Relaxed structures from a DFT study of interstitial N near the interface of amorphous HfO2 on amorphous In3GaZn2O8

They can include metastable forms and reference structures, such as a clean host or a free molecule. Learned potentials proposed many of the starting structures, and made any amorphous part.

A periodic cell (Ga10Hf40In30NO160Zn20, charge +1, net moment 2 μB), relaxed in r2SCAN:
261
Lattice="11 0 0 0 11 0 0 0 26.6804" pbc="T T T"
O 6.006 8.19 0.015
In 1.694 9.309 0.243
O 5.085 10.921 0.481
O 4.56 4.52 0.643
N 4.486 5.771 0.631
Ga 0.824 4.144 0.726
O 3.392 8.214 0.735
In 9.533 1.853 0.934
O 10.458 5.462 0.887
Zn 5.108 1.799 1.098
O 0.284 7.845 1.13
O 6.997 5.411 1.513
O 7.437 9.625 1.483
Zn 6.924 7.538 1.693
In 9.623 9.401 1.794
O 0.586 2.72 1.936
O 1.954 5.189 1.908
In 4.779 9.523 1.949
O 0.686 10.272 1.852
In 1.819 1.026 2.052
O 8.799 7.429 2.25
Zn 7.21 0.391 2.279
O 3.579 2.17 2.381
O 6.432 2.332 2.436
In 8.866 5.242 2.404
Ga 0.627 6.484 2.394
In 3.528 6.683 2.41
O 9.21 0.429 2.458
Zn 5.938 4.171 2.553
O 9.109 3.177 2.751
O 5.294 7.708 2.905
O 3.081 10.444 2.934
Zn 3.03 3.822 3.24
O 1.896 7.424 3.393
O 4.57 5.079 3.522
O 5.753 10.742 3.505
O 10.534 5.766 3.687
Zn 4.211 0.875 3.844
In 1.454 9.377 3.758
O 10.278 9.194 3.929
Zn 7.711 2.445 3.968
In 10.991 3.459 4.003
O 0.71 1.262 4.227
O 7.84 5.58 4.291
In 9.901 0.208 4.513
In 9.169 7.421 4.526
O 1.886 3.979 4.742
In 5.751 6.583 4.774
O 7.946 0.696 4.925
O 7.225 8.092 4.952
In 6.593 9.958 5.312
O 3.473 1.351 5.497
O 3.764 6.936 5.643
O 7.016 3.086 5.683
O 9.766 3.589 5.655
O 1.827 9.405 5.806
Ga 8.071 4.627 5.891
In 1.52 1.093 6.239
In 2.594 5.25 6.232
O 4.71 9.721 6.317
O 6.278 5.48 6.43
O 10.605 0.058 6.508
O 9.875 7.874 6.464
Ga 3.311 8.491 6.529
Ga 4.242 0.42 6.913
Zn 5.47 3.58 6.904
Zn 0.225 9.16 6.938
In 7.608 1.427 6.971
O 7.432 10.357 7.198
O 5.547 1.574 7.429
O 3.794 4.23 7.531
O 8.801 5.272 7.481
O 0.994 5.511 7.476
In 10.57 3.951 7.677
O 2.726 0.303 7.921
O 0.843 2.23 7.921
Ga 9.141 7.033 7.892
O 9.061 2.317 8.098
Zn 6.376 6.042 8.228
O 2.84 8.078 8.265
In 10.301 0.573 8.567
O 7.548 7.548 8.743
O 6.316 4.061 8.834
O 0.471 9.745 8.824
Zn 1.46 6.716 8.967
In 7.015 9.657 9.086
Zn 2.135 1.919 9.35
O 10.401 7.019 9.258
Zn 5.403 1.291 9.438
In 2.609 9.779 9.519
In 4.3 4.449 9.582
O 4.955 10.356 9.6
O 7.271 1.19 9.705
O 9.041 10.02 9.729
In 8.011 3.348 9.763
O 10.054 4.227 9.806
O 3.977 2.426 9.901
O 5.281 6.416 9.859
O 2.644 5.656 10.246
Ga 10.499 8.787 10.24
O 10.426 1.188 10.525
O 1.325 8.029 10.696
O 2.308 0.434 10.75
Ga 9.811 5.901 10.763
In 7.023 7.061 11.021
In 3.772 7.195 11.112
In 8.515 0.55 11.243
O 1.659 2.948 11.205
O 8.017 5.253 11.165
O 6.644 9.085 11.168
O 9.178 7.651 11.334
In 10.609 3.023 11.584
O 3.53 9.144 11.63
Ga 5.141 10.11 11.566
Zn 0.753 0.376 11.843
O 8.5 2.678 11.774
In 3.559 1.9 11.942
O 4.063 4.07 12.09
In 2.036 4.785 12.11
O 10.806 9.688 12.084
O 5.434 0.866 12.242
O 10.88 5.244 12.178
O 5.404 6.771 12.566
In 1.363 8.359 12.783
Zn 8.08 4.213 12.893
O 8.069 10.687 13.037
In 9.142 8.789 13.103
O 10.84 1.51 13.164
Ga 5.005 5.096 13.249
O 2.592 6.593 13.208
O 2.64 0.995 13.614
O 5.214 9.831 13.694
O 6.424 4.095 13.784
O 10.729 7.512 13.885
O 1.245 3.935 13.971
Zn 5.874 8.03 14.041
O 7.734 7.703 14.086
Hf 6.382 0.382 14.213
O 9.218 4.599 14.409
Hf 10.992 5.596 14.369
Zn 3.4 10.353 14.369
Zn 9.794 0.726 14.664
Hf 1.199 2.039 14.695
O 2.242 8.768 14.709
O 4.35 5.285 14.998
O 5.233 1.918 15.081
Hf 3.169 6.967 15.33
O 8.117 0.372 15.399
O 0.513 10.969 15.394
Zn 8.301 6.719 15.574
O 10.434 2.422 15.684
Hf 5.861 3.881 15.744
O 4.901 7.98 15.733
O 1.504 5.92 15.839
O 2.483 2.379 16.245
O 5.869 10.735 16.194
O 10.009 5.943 16.267
O 7.52 2.771 16.357
Hf 9.259 3.869 16.422
O 7.01 5.41 16.389
O 3.157 10.681 16.353
Hf 1.354 9.725 16.648
Hf 4.369 1.205 16.816
O 7.654 7.917 17.084
Hf 7.848 0.886 17.306
O 4.712 3.415 17.349
O 2.529 7.801 17.314
O 10.833 8.253 17.343
Hf 5.852 8.944 17.286
O 0.141 4.097 17.607
Hf 0.625 6.364 17.65
O 9.565 10.649 17.671
Hf 2.007 3.266 17.943
O 8.646 4.609 18.24
O 5.982 1.269 18.274
O 9.221 2.017 18.337
Hf 9.096 8.778 18.339
Hf 7.099 5.995 18.362
O 5.311 7.309 18.417
O 7.29 10.041 18.526
O 1.383 10.577 18.502
O 3.391 1.84 18.665
O 2.192 5.167 18.713
O 4.606 9.799 18.752
O 0.865 2.053 19.076
Hf 3.498 8.071 19.18
Hf 10.495 0.488 19.306
Hf 5.247 2.974 19.37
Hf 10.067 3.637 19.448
O 6.099 4.748 19.448
O 10.68 5.842 19.533
O 8.355 7.155 19.506
O 1.465 7.697 19.775
Hf 2.608 0.503 20.03
O 10.148 9.365 19.955
Hf 6.263 10.973 20.155
O 6.814 2.209 20.48
Hf 1.532 5.746 20.633
O 3.685 6.625 20.579
O 4.565 1.017 20.727
O 9.893 1.92 20.773
O 8.756 4.446 20.798
O 2.972 9.568 20.788
O 0.746 0.074 21.013
O 4.253 3.694 21.007
O 0.562 3.955 21.011
O 8 10.833 21.077
Hf 9.302 6.334 21.179
Hf 0.723 8.996 21.271
O 2.322 1.885 21.563
O 5.834 9.599 21.695
Hf 7.464 3.375 21.944
O 0.133 6.926 21.929
Hf 0.405 2.09 22.058
Hf 4.461 5.51 22.063
O 7.989 7.599 22.097
O 6.439 5.126 22.384
Hf 4.108 2.151 22.502
O 2.354 5.626 22.506
Hf 7.939 9.573 22.582
Hf 4.044 9.217 22.666
O 10.078 9.343 22.767
O 2.037 8.522 22.877
O 8.878 5.414 23.124
O 3.974 0.145 23.178
O 6.118 2.26 23.153
O 4.837 7.304 23.26
O 8.722 2.637 23.368
O 4.103 4.054 23.45
O 0.555 0.631 23.708
O 0.323 3.2 23.788
Hf 7.234 6.567 23.776
Hf 1.479 6.814 23.838
O 8.499 10.897 24.212
O 7.165 8.55 24.325
O 3.07 2.033 24.459
Hf 9.648 4.168 24.542
Hf 10.377 10.213 24.6
O 6.104 0.033 24.819
Hf 7.326 1.711 24.759
O 3.903 9.252 24.85
O 10.989 5.868 24.856
O 5.752 5.737 25.101
O 2.895 6.225 25.157
O 0.581 8.479 25.22
Hf 4.142 0.326 25.259
Hf 1.04 1.863 25.283
Hf 3.847 3.835 25.345
O 8.446 6.261 25.524
Hf 4.52 7.419 25.52
O 7.961 3.51 25.593
O 5.168 2.368 25.887
Hf 7.208 9.811 26.076
O 10.723 0.545 26.165
O 10.545 3.142 26.222
O 2.092 3.499 26.234
Hf 10.151 7.114 26.221
O 9.236 9.058 26.2
O 2.354 0.37 26.439
Zn 7.064 5.01 26.352
O 7.834 0.91 26.648

A periodic cell (Ga10Hf40In30NO160Zn20, charge -1), relaxed in r2SCAN:
261
Lattice="11 0 0 0 11 0 0 0 26.6804" pbc="T T T"
O 7.874 0.895 0.019
In 1.802 9.192 0.211
N 4.177 5.498 0.256
O 5.131 4.356 0.496
O 5.175 10.837 0.505
O 3.511 8.182 0.728
Ga 0.83 4.043 0.782
O 10.487 5.394 0.917
In 9.584 1.822 0.968
Zn 5.172 1.744 1.079
O 0.445 7.711 1.119
O 7.49 9.582 1.546
O 7.134 5.493 1.571
Zn 7.019 7.531 1.709
In 9.719 9.389 1.825
In 1.891 0.921 1.943
O 0.553 2.545 1.902
O 0.777 10.142 1.857
In 4.826 9.434 1.981
O 1.888 4.937 2.09
In 3.682 6.417 2.094
Zn 7.256 0.355 2.294
O 8.933 7.447 2.288
O 3.608 2.109 2.363
O 6.473 2.277 2.448
Zn 5.951 4.154 2.365
O 9.275 0.388 2.495
In 8.957 5.239 2.451
Ga 0.766 6.419 2.451
O 9.157 3.166 2.805
O 5.337 7.586 2.864
O 3.14 10.395 2.963
Zn 3.086 3.723 3.337
O 2.167 7.304 3.296
O 4.63 4.97 3.513
O 5.805 10.682 3.543
O 10.633 5.767 3.749
Zn 4.274 0.846 3.799
In 1.605 9.213 3.772
Zn 7.729 2.408 3.96
In 0.035 3.437 3.996
O 10.422 9.167 3.984
O 0.734 1.311 4.259
O 7.943 5.602 4.324
In 9.999 0.177 4.539
In 9.225 7.43 4.544
In 5.773 6.517 4.71
O 8.028 0.657 4.944
O 1.935 3.787 4.898
O 7.249 8.051 4.976
In 6.645 9.922 5.339
O 3.562 1.356 5.459
O 7.08 3.055 5.684
O 9.832 3.621 5.691
O 3.873 6.852 5.8
O 1.907 9.154 5.848
Ga 8.12 4.612 5.883
In 1.589 1.381 6.204
In 2.637 5.208 6.262
O 6.3 5.417 6.391
O 4.76 9.692 6.386
O 10.745 0.103 6.538
O 9.889 7.94 6.486
Ga 3.416 8.412 6.638
Ga 4.271 0.414 6.881
Zn 5.503 3.549 6.88
Zn 0.292 9.197 6.926
In 7.66 1.411 6.959
O 7.491 10.346 7.217
O 5.593 1.543 7.431
O 3.809 4.132 7.547
O 8.792 5.32 7.486
O 1.019 5.556 7.469
In 10.564 4.011 7.7
O 2.727 0.39 7.853
Ga 9.127 7.095 7.884
O 0.872 2.334 7.951
O 9.085 2.309 8.118
Zn 6.473 6.01 8.17
O 2.999 8.085 8.459
In 10.369 0.588 8.573
O 7.542 7.584 8.738
O 6.361 4.018 8.821
O 0.538 9.732 8.854
Zn 1.392 6.697 8.995
In 7.05 9.704 9.114
O 10.371 7.031 9.256
Zn 5.43 1.309 9.435
Zn 2.124 2.054 9.396
In 2.643 9.957 9.452
In 4.362 4.429 9.579
O 4.927 10.386 9.601
O 7.291 1.131 9.742
O 9.096 10.032 9.739
In 8.038 3.323 9.78
O 10.048 4.247 9.819
O 5.347 6.377 9.765
O 4.005 2.43 9.928
O 2.684 5.638 10.189
Ga 10.522 8.782 10.259
O 10.459 1.232 10.525
In 3.754 7.37 10.628
O 2.293 0.518 10.748
O 1.274 7.885 10.738
Ga 9.787 5.922 10.776
In 6.993 7.069 11.046
O 6.596 9.093 11.145
O 1.656 3.015 11.193
O 7.995 5.266 11.17
In 8.583 0.556 11.276
O 9.151 7.67 11.333
In 10.619 3.061 11.645
O 3.474 9.152 11.571
Ga 5.102 10.128 11.578
O 8.501 2.691 11.791
Zn 0.764 0.383 11.874
In 3.553 1.95 11.97
O 4.045 4.09 12.097
In 2.042 4.859 12.08
O 10.827 9.683 12.064
O 5.412 0.893 12.238
O 10.867 5.267 12.171
O 5.247 6.827 12.459
In 1.366 8.333 12.785
Zn 8.087 4.246 12.915
O 8.059 10.672 13.045
In 9.129 8.787 13.113
O 10.78 1.491 13.164
Ga 4.978 5.168 13.219
O 2.249 6.479 13.442
O 2.581 0.987 13.573
O 5.172 9.849 13.651
O 6.405 4.175 13.76
O 1.192 3.889 13.929
O 10.68 7.565 13.927
O 7.664 7.652 13.995
Zn 5.803 8.026 13.959
Hf 6.34 0.416 14.206
O 9.262 4.626 14.397
Hf 0.067 5.646 14.382
Zn 3.365 10.37 14.359
Zn 9.756 0.708 14.709
Hf 1.153 2.033 14.694
O 2.245 8.776 14.691
O 4.323 5.327 14.972
O 5.205 1.958 15.052
O 8.043 0.447 15.4
Hf 3.098 6.97 15.387
O 0.452 10.927 15.375
Zn 8.297 6.742 15.529
O 10.407 2.414 15.696
Hf 5.825 3.928 15.729
O 4.868 7.982 15.672
O 1.509 5.826 15.948
O 5.799 10.769 16.147
O 2.447 2.42 16.21
O 10.013 5.997 16.252
O 3.08 10.76 16.301
O 7.491 2.835 16.352
Hf 9.26 3.911 16.406
O 6.959 5.476 16.355
Hf 1.344 9.742 16.668
Hf 4.319 1.256 16.813
O 7.624 7.977 17.013
Hf 5.782 8.953 17.194
Hf 7.766 0.956 17.322
O 4.675 3.43 17.308
O 2.472 7.846 17.297
O 10.78 8.318 17.38
O 0.086 4.117 17.608
Hf 0.623 6.451 17.696
O 9.457 10.711 17.65
Hf 1.962 3.337 17.902
O 8.606 4.666 18.205
O 5.907 1.293 18.276
O 9.184 2.082 18.303
Hf 7.062 6.04 18.327
Hf 9.012 8.835 18.321
O 5.298 7.408 18.432
O 4.474 9.911 18.536
O 7.199 10.054 18.517
O 1.254 10.692 18.463
O 3.328 1.917 18.648
O 2.162 5.172 18.744
O 0.842 2.145 19.118
Hf 10.441 0.574 19.243
O 5.973 4.827 19.329
Hf 5.213 3.018 19.407
Hf 10.009 3.691 19.447
Hf 3.589 8.172 19.397
O 10.657 5.876 19.511
O 8.332 7.204 19.468
O 1.472 7.719 19.734
Hf 2.467 0.671 20.046
O 9.998 9.501 19.979
Hf 5.886 10.72 20.048
O 6.796 2.399 20.459
O 3.616 6.581 20.647
O 4.478 1.049 20.696
O 8.676 4.511 20.747
Hf 1.516 5.778 20.656
O 2.686 9.722 20.72
O 9.78 1.96 20.756
O 5.056 9.076 20.947
O 0.608 0.193 20.999
O 0.461 4.005 21.045
O 4.26 3.711 21.101
Hf 9.278 6.362 21.134
Hf 0.679 9.083 21.192
O 7.315 10.656 21.401
O 2.259 1.948 21.65
O 0.09 7.005 21.854
Hf 7.458 3.414 21.979
Hf 0.305 2.142 22.08
O 8.01 7.633 22.072
Hf 4.415 5.513 22.205
O 6.428 5.169 22.374
O 2.274 5.635 22.547
Hf 4.097 2.171 22.585
Hf 3.897 9.165 22.664
Hf 8.166 9.546 22.723
O 1.955 8.604 22.826
O 10.18 9.397 22.797
O 4.133 0.1 23.119
O 8.905 5.393 23.094
O 6.119 2.298 23.18
O 4.799 7.349 23.25
O 8.748 2.629 23.39
O 4.08 4.077 23.614
O 0.552 0.648 23.717
O 0.335 3.221 23.821
Hf 7.316 6.557 23.778
Hf 1.36 6.885 23.814
O 7.332 8.554 24.326
O 8.605 10.917 24.3
O 3.072 1.919 24.467
Hf 9.624 4.171 24.598
Hf 10.46 10.248 24.709
Hf 7.309 1.701 24.791
O 6.18 10.954 24.818
O 10.967 5.863 24.877
O 3.886 9.24 24.864
O 5.868 5.821 24.997
O 2.732 6.577 25.113
O 0.555 8.488 25.232
Hf 4.198 0.248 25.253
Hf 1.095 1.883 25.263
O 8.497 6.187 25.539
Hf 4.55 7.319 25.55
O 7.933 3.5 25.614
Hf 3.942 3.835 25.576
O 5.224 2.185 25.84
Hf 7.244 9.789 26.139
O 10.819 0.544 26.224
O 10.549 3.126 26.221
O 2.134 3.406 26.319
Hf 10.177 7.068 26.289
O 9.287 9.036 26.293
Zn 6.989 4.997 26.399
O 2.424 0.294 26.482
O 6.093 8.161 26.673

A periodic cell (Ga10Hf40In30NO160Zn20, net moment 1 μB), relaxed in r2SCAN:
261
Lattice="11 0 0 0 11 0 0 0 26.6804" pbc="T T T"
O 7.809 1.105 0.181
O 4.346 5.635 0.206
In 1.714 9.28 0.249
O 4.459 0.252 0.654
O 3.495 8.257 0.654
Ga 0.753 4.061 0.792
O 10.482 5.477 0.936
In 9.597 1.801 1.03
O 6.694 9.44 0.975
Zn 4.939 2.037 1.142
O 0.314 7.821 1.063
O 6.965 5.435 1.462
Zn 6.894 7.541 1.685
Zn 7.187 0.222 1.87
In 9.884 9.345 1.889
O 0.876 10.26 1.941
O 0.468 2.64 2.009
O 1.929 5.053 1.953
In 3.679 6.474 2.01
In 4.713 9.621 1.987
In 8.861 5.285 2.338
Ga 0.692 6.455 2.337
O 8.73 7.558 2.333
In 1.82 1.035 2.449
O 9.134 0.232 2.493
O 3.453 2.288 2.504
Zn 5.985 4.244 2.63
O 6.147 2.362 2.707
O 9.015 3.183 2.769
O 5.261 7.68 2.804
O 2.112 7.351 3.157
O 3.183 10.481 3.225
Zn 2.961 3.914 3.387
O 5.935 10.746 3.41
O 4.535 5.11 3.503
O 10.549 5.817 3.666
Zn 4.535 1.116 3.784
Zn 7.656 2.312 3.942
In 1.674 9.191 3.88
In 10.898 3.53 4.011
O 10.469 9.129 4.002
O 7.828 5.582 4.229
O 0.649 1.338 4.293
In 9.159 7.417 4.541
In 9.947 0.118 4.574
In 5.679 6.619 4.721
O 1.804 3.886 4.916
O 8.029 0.688 5.002
O 7.197 8.084 4.959
In 6.641 9.98 5.297
O 3.565 1.426 5.414
O 7.02 3.06 5.682
O 9.746 3.673 5.692
Ga 8.026 4.636 5.845
O 3.804 6.898 5.788
O 1.877 9.119 5.932
In 1.586 1.409 6.218
In 2.586 5.249 6.31
O 4.744 9.724 6.314
O 6.247 5.463 6.357
O 10.748 0.107 6.539
O 9.831 7.967 6.466
Ga 3.424 8.445 6.691
Ga 4.25 0.443 6.826
Zn 5.459 3.562 6.867
In 7.624 1.446 7.01
Zn 0.251 9.188 6.969
O 7.447 10.367 7.207
O 5.553 1.561 7.426
O 8.733 5.354 7.447
O 0.966 5.602 7.494
O 3.783 4.166 7.55
In 10.516 4.044 7.695
O 2.716 0.391 7.809
O 0.861 2.375 7.939
Ga 9.099 7.114 7.88
O 9.088 2.337 8.118
Zn 6.47 6.014 8.157
O 3.029 8.112 8.496
In 10.362 0.61 8.573
O 7.519 7.602 8.733
O 6.354 4.032 8.794
O 0.532 9.756 8.866
Zn 1.373 6.713 9.037
In 7.031 9.71 9.102
O 10.346 7.061 9.245
Zn 5.407 1.315 9.425
Zn 2.098 2.107 9.404
In 2.641 9.991 9.452
In 4.366 4.45 9.59
O 4.907 10.402 9.6
O 7.279 1.17 9.706
O 9.082 10.054 9.723
In 8.025 3.359 9.786
O 10.039 4.277 9.81
O 5.354 6.383 9.763
O 3.992 2.451 9.908
O 2.691 5.668 10.19
Ga 10.512 8.805 10.268
O 10.455 1.252 10.523
In 3.776 7.395 10.634
O 2.287 0.553 10.733
O 1.25 7.897 10.739
Ga 9.791 5.948 10.778
In 7 7.085 11.044
O 6.572 9.1 11.124
In 8.564 0.581 11.248
O 1.657 3.046 11.186
O 8 5.283 11.165
O 9.153 7.695 11.334
In 10.621 3.081 11.642
O 3.463 9.172 11.587
Ga 5.098 10.148 11.582
O 8.505 2.707 11.785
Zn 0.766 0.407 11.869
In 3.571 1.972 11.956
O 4.063 4.11 12.075
In 2.056 4.885 12.077
O 10.837 9.708 12.07
O 5.427 0.91 12.222
O 10.873 5.282 12.169
O 5.259 6.84 12.453
In 1.393 8.364 12.785
Zn 8.114 4.269 12.913
O 8.043 10.673 12.999
In 9.149 8.811 13.119
O 10.824 1.526 13.169
Ga 5 5.175 13.21
O 2.289 6.51 13.426
O 2.619 1.011 13.562
O 6.427 4.176 13.737
O 5.204 9.874 13.657
O 1.237 3.924 13.929
O 10.707 7.585 13.924
Zn 5.838 8.045 13.933
O 7.692 7.644 13.969
Hf 6.386 0.428 14.195
O 9.283 4.651 14.397
Hf 0.092 5.667 14.379
Zn 3.4 10.4 14.359
Zn 9.827 0.737 14.721
Hf 1.217 2.066 14.692
O 2.283 8.796 14.698
O 4.361 5.326 14.971
O 5.239 1.959 15.052
O 8.114 0.407 15.365
Hf 3.15 6.979 15.367
O 0.537 10.973 15.378
Zn 8.326 6.718 15.497
O 4.918 7.994 15.647
O 10.466 2.437 15.69
Hf 5.876 3.916 15.713
O 1.551 5.854 15.929
O 2.526 2.433 16.213
O 5.886 10.802 16.172
O 7.548 2.803 16.311
O 10.053 5.994 16.259
O 3.164 10.774 16.306
Hf 9.297 3.91 16.404
O 7.017 5.45 16.356
Hf 1.414 9.761 16.653
Hf 4.4 1.265 16.838
O 7.677 7.963 16.974
Hf 5.85 8.944 17.166
Hf 7.83 0.92 17.293
O 4.803 3.426 17.339
O 2.563 7.846 17.301
O 10.861 8.32 17.335
O 0.133 4.107 17.612
O 9.535 10.698 17.61
Hf 0.679 6.456 17.672
Hf 2.007 3.324 17.902
O 8.63 4.623 18.213
O 6.006 1.296 18.337
O 9.239 2.051 18.287
Hf 7.1 6.024 18.327
Hf 9.079 8.822 18.267
O 5.354 7.397 18.4
O 4.549 9.897 18.535
O 7.268 10.03 18.472
O 1.351 10.676 18.465
O 3.413 1.939 18.676
O 2.239 5.164 18.714
O 0.915 2.125 19.106
Hf 10.518 0.548 19.224
Hf 3.621 8.15 19.329
Hf 10.044 3.639 19.438
O 6.015 4.874 19.429
O 8.413 7.178 19.408
Hf 5.309 3.026 19.456
O 10.722 5.859 19.481
O 1.52 7.697 19.7
O 10.078 9.48 19.923
Hf 5.948 10.701 20.014
Hf 2.558 0.685 20.07
O 6.849 2.491 20.593
Hf 1.588 5.752 20.604
O 3.676 6.588 20.62
O 4.569 1.034 20.733
O 9.867 1.919 20.726
O 8.709 4.477 20.745
O 2.792 9.705 20.707
O 0.713 0.193 20.969
O 0.502 3.997 21.017
O 5.179 9.055 20.974
Hf 9.391 6.31 21.051
O 4.333 3.678 21.165
Hf 0.758 9.109 21.16
O 7.488 10.689 21.243
O 2.336 1.931 21.72
O 0.176 6.976 21.862
O 8.156 7.605 21.967
Hf 0.351 2.133 22.094
Hf 7.511 3.511 22.099
Hf 4.479 5.502 22.168
O 2.322 5.554 22.487
Hf 8.246 9.514 22.546
O 6.488 5.277 22.625
Hf 3.985 9.149 22.615
O 10.284 9.56 22.638
Hf 4.179 2.165 22.664
O 2.007 8.591 22.8
O 9.04 5.368 23.03
O 4.186 0.082 23.156
O 6.191 2.273 23.324
O 8.867 2.592 23.354
O 4.439 7.231 23.355
O 0.502 0.655 23.688
O 4.185 4.139 23.674
Hf 1.388 6.829 23.687
O 0.43 3.226 23.84
Hf 7.691 6.714 23.806
O 6.744 8.776 23.81
O 8.524 10.809 24.303
O 9.052 8.166 24.486
O 3.247 1.991 24.604
Hf 9.691 4.181 24.611
Hf 10.483 10.147 24.637
Hf 7.462 1.635 24.797
O 0.017 5.89 24.82
O 3.846 9.214 24.873
O 2.682 6.12 25.099
O 6.126 0.09 25.213
O 0.642 8.485 25.196
Hf 4.061 0.186 25.29
Hf 1.049 1.814 25.288
O 6.149 6.418 25.255
O 7.937 3.464 25.485
Hf 4.227 7.334 25.5
Hf 3.667 4.137 25.583
O 8.591 5.881 25.572
Hf 7.388 9.514 25.675
O 2.127 0.102 26.012
O 10.634 0.577 26.144
Hf 10.085 7.173 26.084
N 6.355 7.528 26.064
O 10.531 3.141 26.254
O 5.279 3.18 26.327
O 2.075 3.323 26.418
Zn 6.734 4.581 26.434
O 9.297 9.218 26.566
